tetragonal Mn-Co-Ni compound MnCo4Ni3 (#115), ε_biax = +1.6% in the (100) plane by DFT (PBEsol) -> cell length c 7.054 angstrom, ρ_calc 9.058 g/cm³, average nearest-neighbour interatomic distance 2.434 angstrom, min. Co–1NN distance 2.416 angstrom, d_max from Co to its first coordination shell 2.546 angstrom, lattice strain Δd/d0 of the (100) planes -1.945 %
rhombohedral PbSnCl4 (lead tin chloride) (#166), ε_biax = -2.4% in the (11-20) plane by DFT (PBE) -> cell length c 23.71 angstrom, ρ_calc 4.590 g/cm³, average nearest-neighbour interatomic distance 2.966 angstrom, min. Sn–1NN distance 2.954 angstrom, d_max from Sn to its first coordination shell 3.051 angstrom, lattice strain Δd/d0 of the (11-20) planes 2.839 %
BN (P-6m2) by r2SCAN+rVV10 (remark: doubtful) -> cell length c 6.507 angstrom [measured: a = 2.504, c = 6.661 Å (α, hexagonal)]
hexagonal Co-Ti-Sn compound CoTiSn (#194), ε_biax = +0.5% in the (10-10) plane by DFT (PBE) -> cell length c 5.561 angstrom, ρ_calc 7.908 g/cm³, average nearest-neighbour interatomic distance 2.632 angstrom, min. Co–1NN distance 2.558 angstrom, d_max from Co to its first coordination shell 2.928 angstrom, lattice strain Δd/d0 of the (10-10) planes -0.512 %
tetragonal lead titanate (#99) by DFT (PBEsol) (remark: doubtful) -> cell length c 4.193 angstrom [measured: a = 3.899, c = 4.153 Å (tetragonal perovskite)]
tetragonal hafnium oxide (#137), ε_[100] = +1.5%, uniaxial by DFT (PBE) -> cell length c 5.260 angstrom, ρ_calc 10.17 g/cm³, average nearest-neighbour interatomic distance 2.069 angstrom, min. Hf–1NN distance 2.061 angstrom, d_max from Hf to its first coordination shell 2.084 angstrom, average transverse strain -0.503 % [measured: unstrained HfO2 (phase not stated): density = 10 g/cm³]
tetragonal TaWO4 (tantalum tungsten oxide) (#113), ε_[100] = +3%, uniaxial by r2SCAN meta-GGA -> cell length c 5.666 angstrom, ρ_calc 10.24 g/cm³, average nearest-neighbour interatomic distance 2.004 angstrom, min. O–1NN distance 1.952 angstrom, d_max from O to its first coordination shell 2.107 angstrom, average transverse strain -1.219 %
γ-CuTi, ε_biax = -0.5% in the (100) plane by DFT (PBEsol) -> cell length c 5.814 angstrom, ρ_calc 6.693 g/cm³, average nearest-neighbour interatomic distance 2.567 angstrom, min. Ti–1NN distance 2.605 angstrom, d_max from Ti to its first coordination shell 3.108 angstrom, lattice strain Δd/d0 of the (100) planes 0.626 % [measured: unstrained CuTi (amorphous): density = 6.25 g/cm³; unstrained CuTi (γ, B11, P4/nmm): a = 3.12, c = 5.9 Å]